Simulation summary

the reaction TiCl* → Ti* + Cl* on Al-terminated Al3Ti(110) precovered with 5.7 Al(CH3) per nm², 1.4 nm² cell / optB88-vdW//rev-vdW-DF2 (remark: the same calculation in rev-vdW-DF2 missed its lab check on clean surfaces' barriers; the layer has a lower arrangement that the search missed; the search may have missed a lower arrangement of the layer; no saddle, and the path may rise further) / maximum energy along the proposed reaction path, relative to the adsorbed reactant 1.01 eV
reaction Al(CH3CH(CH2)CH3)I2* → Al(CH3CH(CH2)CH3)I* + I* on Al/Cu-terminated η2-CuAl(001) (axes b < c < a) / rev-vdW-DF2 (remark: this method missed its lab check; no saddle was found on the path) / maximum energy along the proposed reaction path, relative to the adsorbed reactant 0.38 eV / peak energy of the proposed reaction pathway with respect to the gaseous reactant -2.09 eV
dissociation of adsorbed IrCl(CO)3 into adsorbed Ir(CO)3 and Cl on B-precovered Ir(111) (21.3 B atoms per nm²), 1.03 nm² surface supercell / r²SCAN+rVV10//rev-vdW-DF2 (remark: the same calculation in rev-vdW-DF2 missed its lab check on clean surfaces' barriers; the surface itself rearranges; an adsorbed state may be short-lived; the layer rearranges into a higher form than its reference, and a lower one may exist; the search may have missed a lower arrangement of the layer; no saddle, as the path falls straight to the products) / maximum energy along the proposed reaction path, relative to the adsorbed reactant 0.05 eV
the reaction Al(C2H5)3I* → Al(C2H5)2I* + C2H5* on Al/Sc-terminated Al3Sc(111) / optB88-vdW//rev-vdW-DF2 (remark: the same calculation in rev-vdW-DF2 missed its lab check; the barrier may be far too high, as the top wasn't joined to the reactant; no saddle, as the path falls straight to the products) / maximum energy along the proposed reaction path, relative to the adsorbed reactant 0.55 eV
Al(CH3)2Cl* → Al(CH3)Cl* + CH3* on aluminum-terminated D0₂₃-phase ZrAl3(110) / rev-vdW-DF2 (remark: this method missed its lab check; no saddle, as the path falls straight to the products; the top lies below the separated reactants or products) / maximum energy along the proposed reaction path, relative to the adsorbed reactant -0.05 eV / peak energy of the proposed reaction pathway with respect to the gaseous reactant -1.52 eV
loss of SiH3 from adsorbed Si3H8, giving SiH3SiH2* and SiH3*, on Si-terminated NiSi2(111) already carrying 5.2 CH2CHCH2 per nm², 1.15 nm² surface supercell / rev-vdW-DF2 (remark: this method missed its lab check on clean surfaces' barriers; the surface itself rearranges; the layer has a lower arrangement that the search missed; the search may have missed a lower arrangement of the layer; no saddle, and the path may rise further) / maximum energy along the proposed reaction path, relative to the adsorbed reactant 2.93 eV
the reaction Ru(C6H6)(chd)* → Ru(C6H6)* + chd* on Al-terminated RuAl(100) precovered with 1.9 CH3CH(CH2)CH3 per nm², 1.61 nm² cell, chd: 1,3-cyclohexadiene / rev-vdW-DF2 (remark: this method missed its lab check on clean surfaces' barriers; no saddle, and the path may rise further) / maximum energy along the proposed reaction path, relative to the adsorbed reactant 3.03 eV / peak energy of the proposed reaction pathway with respect to the gaseous reactant 2.25 eV